{"formula": "orthorhombic Bi2CaBa2", "sg": "Cmc2_1", "xc": "DFT-r2SCAN", "theoretical density [g/cm3]": 5.49, "decomposition energy ΔE_d (compound minus competing phases) [meV/atom]": -3, "atomization energy per atom [eV/atom]": 3.31}